{"formula": "CdMnCr4S8", "sg": "F-43m", "xc": "DFT (r2SCAN)", "3p orbital population per S atom (occupied states)": 4.8, "occupied S 3p band center relative to the valence band maximum [eV]": -3.04}
{"formula": "cubic HfRhPdAl", "sg": "F-43m, #216", "xc": "DFT (r2SCAN)", "5d orbital population per Hf atom (occupied states)": 2.8, "mean energy of the filled hafnium 5d states measured from the Fermi level [eV]": -3.41, "4d orbital population per Rh atom (occupied states)": 8.4, "mean energy of the filled rhodium 4d states measured from the Fermi level [eV]": -3.07, "4d orbital population per Pd atom (occupied states)": 9.2, "mean energy of the filled palladium 4d states measured from the Fermi level [eV]": -4.20}
{"formula": "cubic BaZr3O4F6", "sg": "Fm-3m, #225", "xc": "DFT (r2SCAN)", "2p orbital population per F atom (occupied states)": 5.6, "occupied F 2p band center relative to the valence band maximum [eV]": -3.39}
{"formula": "C5H11NO", "sg": "Fdd2", "xc": "r²SCAN+rVV10", "2p orbital population per N atom (occupied states)": 3.8, "occupied N 2p band center relative to the valence band maximum [eV]": -4.15}
{"formula": "orthorhombic La2MnO2Se2", "sg": "Cmc21, #36", "xc": "DFT (r2SCAN)", "5d orbital population per La atom (occupied states)": 1.3, "occupied La 5d band center relative to the valence band maximum [eV]": -3.32, "4f orbital population per La atom (occupied states)": 0.2, "occupied La 4f band center relative to the valence band maximum [eV]": -2.48, "3d orbital population per Mn atom (occupied states)": 5.3, "occupied Mn 3d band center relative to the valence band maximum [eV]": -2.72}
{"formula": "monoclinic V2CoGe", "sg": "P21/m, #11", "xc": "DFT (r2SCAN)", "3d orbital population per V atom (occupied states)": 4.0, "mean energy of the filled vanadium 3d states measured from the Fermi level [eV]": -2.11, "3d orbital population per Co atom (occupied states)": 7.8, "mean energy of the filled cobalt 3d states measured from the Fermi level [eV]": -2.70, "4s orbital population per Ge atom (occupied states)": 1.4, "mean energy of the filled germanium 4s states measured from the Fermi level [eV]": -10.02}
{"formula": "tetragonal BaCoSn", "sg": "P4/nmm, #129", "xc": "r²SCAN+rVV10", "5p orbital population per Ba atom (occupied states)": 6.0, "mean energy of the filled barium 5p states measured from the Fermi level [eV]": -13.76, "3d orbital population per Co atom (occupied states)": 7.8, "mean energy of the filled cobalt 3d states measured from the Fermi level [eV]": -2.25, "5s orbital population per Sn atom (occupied states)": 1.6, "mean energy of the filled tin 5s states measured from the Fermi level [eV]": -7.37}
{"formula": "rocksalt americium monoantimonide", "xc": "r²SCAN+rVV10", "6d orbital population per Am atom (occupied states)": 2.0, "5f orbital population per Am atom (occupied states)": 6.6, "mean energy of the filled americium 5f states measured from the Fermi level [eV]": -0.56, "5s orbital population per Sb atom (occupied states)": 1.4, "mean energy of the filled antimony 5s states measured from the Fermi level [eV]": -8.48, "5p orbital population per Sb atom (occupied states)": 3.4}
{"formula": "CdReO4F", "sg": "C2/m", "xc": "DFT (r2SCAN)", "4d orbital population per Cd atom (occupied states)": 9.9, "occupied Cd 4d band center relative to the valence band maximum [eV]": -5.26, "5d orbital population per Re atom (occupied states)": 3.8, "occupied Re 5d band center relative to the valence band maximum [eV]": -4.40, "2p orbital population per O atom (occupied states)": 4.8, "occupied O 2p band center relative to the valence band maximum [eV]": -2.29}
{"formula": "H14B12O12", "sg": "P21/c", "xc": "r²SCAN+rVV10", "1s orbital population per H atom (occupied states)": 0.4, "occupied H 1s band center relative to the valence band maximum [eV]": -8.46, "2p orbital population per B atom (occupied states)": 1.9, "occupied B 2p band center relative to the valence band maximum [eV]": -5.22, "2p orbital population per O atom (occupied states)": 4.9, "occupied O 2p band center relative to the valence band maximum [eV]": -5.35}
{"formula": "LiMn2SbO6", "sg": "R3", "xc": "r²SCAN+U", "3d orbital population per Mn atom (occupied states)": 4.9, "occupied Mn 3d band center relative to the valence band maximum [eV]": -3.74, "5s orbital population per Sb atom (occupied states)": 0.7, "occupied Sb 5s band center relative to the valence band maximum [eV]": -9.01, "5p orbital population per Sb atom (occupied states)": 1.0, "occupied Sb 5p band center relative to the valence band maximum [eV]": -5.83}
{"formula": "Ca2Au5Ga3", "sg": "P-4m2", "xc": "DFT (r2SCAN)", "5d orbital population per Au atom (occupied states)": 9.7, "mean energy of the filled gold 5d states measured from the Fermi level [eV]": -4.80, "4s orbital population per Ga atom (occupied states)": 1.2, "mean energy of the filled gallium 4s states measured from the Fermi level [eV]": -6.86, "4p orbital population per Ga atom (occupied states)": 2.5, "mean energy of the filled gallium 4p states measured from the Fermi level [eV]": -3.44}